DFT results

* wurtzite AlP [No. 186], (11-20) surface, thickness t = 17.4 Å: PBEsol+D3(BJ) (remark: doubtful: it includes the strain energy of another functional's geometry) γ_surf 1.23 J/m2
* wurtzite ZnTe, (10-10) surface, thickness t = 15.1 Å: GGA-PBE γ_surf 0.21 J/m2; vs lab value: ZnTe (F-43m): surface energy 0.56 J/m² ((110) face, fracture energy, fracture experiments)
* ordered Mg0.5Zn0.5Se [No. 156], (11-20) surface, thickness t = 4.1 Å: GGA-PBE γ_surf 0.28 J/m2
* MnLi2O2F [No. 9], (010) surface, thickness t = 4.4 Å: MACE-MPA-0 (machine-learned potential) γ_surf 1.12 J/m2
* B2 RbI, (110) surface, thickness t = 15.4 Å: PBEsol+D3 γ_surf 0.28 J/m2
* ordered CdSe0.5Te0.5 [No. 156], (11-20) surface, thickness t = 8.9 Å: GGA-PBE (remark: doubtful: it includes the strain energy of another functional's geometry) γ_surf 0.17 J/m2
* Sc2O3 [R3m], (11-20) surface, 8.5 Å film: GGA-PBEsol γ_surf 0.84 J/m2
* Sn2CuAu [No. 164], (10-10) surface, thickness t = 7.3 Å: GGA-PBEsol γ_surf 0.86 J/m2
* AlAgSSe [No. 9], (010) surface, thickness t = 4.2 Å: PET-MAD-S 1.6 (machine-learned potential) γ_surf 0.38 J/m2
* MgZnO2 [Cmmm], (100) surface, 15.5 Å film: PBE+D3(BJ) (remark: doubtful: it includes the strain energy of another functional's geometry) γ_surf 3.05 J/m2
* L11 NiCu, (11-20) surface, thickness t = 5.0 Å: GGA-PBE (remark: doubtful: it includes the strain energy of another functional's geometry) γ_surf 2.00 J/m2
* ordered Ta0.5Nb0.5Ru [No. 123], (110) surface, thickness t = 4.3 Å: PET-OMat-S (machine-learned potential) γ_surf 2.32 J/m2
* body-centered cubic Sr, (110) surface, thickness t = 9.9 Å: PW91 (remark: doubtful: it includes the strain energy of another functional's geometry) γ_surf 0.36 J/m2
* AlIn2P3 [No. 164], (10-10) surface, thickness t = 6.6 Å: PET-OMAD-S (machine-learned potential) γ_surf 0.60 J/m2
* TiWAgCu2 [I4mm], (110) surface, 5.7 Å film: GGA-PBEsol γ_surf 2.17 J/m2
* Al2NP [No. 115], (100) surface, thickness t = 16.0 Å: rSCAN (remark: doubtful: it includes the strain energy of another functional's geometry) γ_surf 0.94 J/m2
* monoclinic Ga2S3 [No. 9], (010) surface, thickness t = 9.8 Å: GGA-PBE γ_surf 0.41 J/m2
* Sn2AuPd [No. 164], (10-10) surface, thickness t = 14.7 Å: SevenNet-l3i5 (machine-learned potential) γ_surf 0.48 J/m2
* ZrRuN2 [R-3m], (11-20) surface, 8.3 Å film: GGA-PBE γ_surf 2.75 J/m2
* Zr2PtZn [P4mm], (110) surface, 9.5 Å film: GGA-PBEsol γ_surf 1.58 J/m2
* ordered W0.5Mo0.5N [No. 156], (11-20) surface, thickness t = 7.0 Å: GGA-PBE (remark: doubtful: it includes the strain energy of another functional's geometry) γ_surf 2.43 J/m2
* YScInN3 [Imm2], (010) surface, 9.5 Å film: GGA-PBE γ_surf 0.87 J/m2
* ordered Sc0.25In0.25Al0.5N [No. 156], (11-20) surface, thickness t = 6.6 Å: PET-MAD-S 1.6 (machine-learned potential) γ_surf 1.58 J/m2
* PtMn3 [No. 194], (0001) surface, thickness t = 7.9 Å: r2SCAN meta-GGA (remark: doubtful) γ_surf 2.74 J/m2
* V2CN [No. 123], (110) surface, thickness t = 8.3 Å: r2SCAN meta-GGA (remark: doubtful: it includes the strain energy of another functional's geometry) γ_surf 1.28 J/m2
* TiHgN2 [No. 156], (11-20) surface, thickness t = 3.4 Å: GGA-PBE γ_surf 0.88 J/m2
* Zr2SiGe [P21/m], (010) surface, 7.7 Å film: SevenNet-l3i5 (machine-learned potential) γ_surf 1.51 J/m2
* NiCoCaAs2 [No. 119], (100) surface, thickness t = 8.0 Å: GGA-PBEsol γ_surf 1.13 J/m2
* SnHfO4 [No. 65], (100) surface, thickness t = 13.6 Å: r2SCAN meta-GGA γ_surf 1.17 J/m2
* Ta2Si [No. 140], (101) surface, thickness t = 3.9 Å: DFT-LDA (remark: doubtful: it includes the strain energy of another functional's geometry) γ_surf 2.94 J/m2
* MoOS [Cmmm], (100) surface, 6.9 Å film: MACE-MPA-0 (machine-learned potential) γ_surf -0.23 J/m2
* strontianite (SrCO3), (001) surface, thickness t = 8.4 Å: CHGNet 0.3.0 (machine-learned potential) γ_surf 0.40 J/m2